DFT results

Ge₂Ir₂Sr(100) surface [I4/mmm, #139], film 4.2 angstroms in thickness by HISS → computed VBM–CBM gap 0.0 eV
KGeF2Cl [P21/m] by HSE06 → computed VBM–CBM gap 4.3 eV